Calculated properties

crystal & system & functional & remark & result \\
\hline
Si dangling bond (backed by three Si) near the interface of HfO2/SiO2 on Si(001) (model 2) & 0.6 Å into the Si from interface 1, the upper (001) face of Si against SiO2, total charge 0, reaction: Si• + H2 → Si-H + H & RPBE + transition-state theory with a kT/h prefactor & one path at one site in one model; the same calculation in HSE06 missed its lab check & order of magnitude, log10(k/s⁻¹), of the forward rate with zero-point vibrational energy correction at 125 °C -1.8; order of magnitude, log10(k/s⁻¹), of the forward rate with zero-point vibrational energy correction at 400 °C 4.5 \\
SiO2/Si(001) interface (model 2) & Si dangling bond (backed by three Si, a model of the Pb1 centre) near the interface, 1.1 Å into the Si from interface 2, total charge -1, reaction: Si-H + H in a bond of the channel → bare Si + H2 & r²SCAN + transition-state theory with a kT/h prefactor & one path at one site in one model; the bonds that change differ from those named; the same calculation in HSE06 missed its lab check & order of magnitude, log10(k/s⁻¹), of the forward rate with zero-point vibrational energy correction at 125 °C 6.5; order of magnitude, log10(k/s⁻¹), of the forward rate with zero-point vibrational energy correction at 400 °C 9.4; log10 of the backward rate constant in s⁻¹, including ZPE correction, at 125 °C 5.8; log10 of the backward rate constant in s⁻¹, including ZPE correction, at 400 °C 8.9 \\
near-interfacial Si DB (back bonds to 2 O and 1 Si) in the SiO2/Si0.75Ge0.25(110) structure with Si0.75Ge0.25 constrained in-plane to the Si lattice & 1.4 Å into the amorphous SiO2 from interface 1, total charge 0, reaction: Si• + NH3 → Si-NH2 + H & HSE06 + transition-state theory with a kT/h prefactor & one path at one site in one model; the released atom ends up bonded, not free; an end point may not be fully relaxed; more than one step, with one saddle converged; not checked against measurements & order of magnitude, log10(k/s⁻¹), of the forward rate with zero-point vibrational energy correction at 125 °C 10.8; order of magnitude, log10(k/s⁻¹), of the forward rate with zero-point vibrational energy correction at 400 °C 11.9 \\
O vacancy near the SiO2/4H-SiC interface on the polar basal-plane faces & 0.4 Å into the amorphous SiO2 from interface 2, the C face, (000-1), of 4H-SiC against SiO2, total charge +1, reaction: among the atoms of Si-H-C, a step that breaks C-H and forms C-Si and O-H & HSE06 + transition-state theory with a kT/h prefactor & one path at one site in one model; a more direct path may be much lower; not checked against measurements & order of magnitude, log10(k/s⁻¹), of the forward rate with zero-point vibrational energy correction at 125 °C -6.3; order of magnitude, log10(k/s⁻¹), of the forward rate with zero-point vibrational energy correction at 400 °C 1.8 \\
non-defect Al-O bond near the interface of a-InGaZnO4 covered by a-Al2O3 & 0.8 Å into the amorphous Al2O3 from interface 2, total charge 0, reaction: Al-O + H2 → Al-H + H-O & HISS + transition-state theory with a kT/h prefactor & one path at one site in one model; not checked against measurements & order of magnitude, log10(k/s⁻¹), of the forward rate with zero-point vibrational energy correction at 125 °C 4.0; order of magnitude, log10(k/s⁻¹), of the forward rate with zero-point vibrational energy correction at 400 °C 7.9 \\
O vacancy close to the Si(001)/HfO2 interface & 1.1 Å into the amorphous HfO2 from interface 1, the upper (001) face of Si against HfO2, total charge +1, reaction: H in the O vacancy → the vacancy + H on a nearby anion & HISS + transition-state theory with a kT/h prefactor & one path at one site in one model; not checked against measurements & order of magnitude, log10(k/s⁻¹), of the forward rate with zero-point vibrational energy correction at 125 °C -8.1; order of magnitude, log10(k/s⁻¹), of the forward rate with zero-point vibrational energy correction at 400 °C 0.7 \\
an O vacancy near the interface of amorphous Al2O3 on bixbyite In2O3(001) & 1.9 Å into the amorphous Al2O3 from interface 2, total charge +1, reaction: H in the O vacancy → the vacancy + H on a nearby anion & r²SCAN + transition-state theory with a kT/h prefactor & one path at one site in one model; not checked against measurements & order of magnitude, log10(k/s⁻¹), of the forward rate with zero-point vibrational energy correction at 125 °C -13.5; order of magnitude, log10(k/s⁻¹), of the forward rate with zero-point vibrational energy correction at 400 °C -2.5 \\
V_O near the a-SiO2/a-InGaZnO4 interface, model 2 & 0.5 Å into the amorphous InGaZnO4 from interface 1, total charge +1, reaction: H in the O vacancy → the vacancy + H on a nearby anion & HISS + transition-state theory with a kT/h prefactor & one path at one site in one model; not checked against measurements & order of magnitude, log10(k/s⁻¹), of the forward rate with zero-point vibrational energy correction at 125 °C -16.8; order of magnitude, log10(k/s⁻¹), of the forward rate with zero-point vibrational energy correction at 400 °C -4.4; log10 of the backward rate constant in s⁻¹, including ZPE correction, at 125 °C -5.8; log10 of the backward rate constant in s⁻¹, including ZPE correction, at 400 °C 2.1 \\
an N dangling bond (backed by two Si) near the interface of Si2N2O on Si(001) & 4.6 Å into the amorphous Si2N2O from interface 1, total charge 0, reaction: N-H → bare N + H on a nearby anion & HISS + transition-state theory with a kT/h prefactor & one path at one site in one model; not checked against measurements & order of magnitude, log10(k/s⁻¹), of the forward rate with zero-point vibrational energy correction at 125 °C -23.8; order of magnitude, log10(k/s⁻¹), of the forward rate with zero-point vibrational energy correction at 400 °C -8.6; log10 of the backward rate constant in s⁻¹, including ZPE correction, at 125 °C 2.5; log10 of the backward rate constant in s⁻¹, including ZPE correction, at 400 °C 7.0 \\
an O vacancy near the interface of amorphous Al2O3 on amorphous In3GaZn2O8 & 6.7 Å into the amorphous In3GaZn2O8 from interface 2, total charge +2, reaction: H in the O vacancy + H on a nearby anion → the vacancy + H2 & HISS + transition-state theory with a kT/h prefactor & one path at one site in one model; an end point may not be fully relaxed; not checked against measurements & order of magnitude, log10(k/s⁻¹), of the forward rate with zero-point vibrational energy correction at 125 °C 10.8; order of magnitude, log10(k/s⁻¹), of the forward rate with zero-point vibrational energy correction at 400 °C 11.9 \\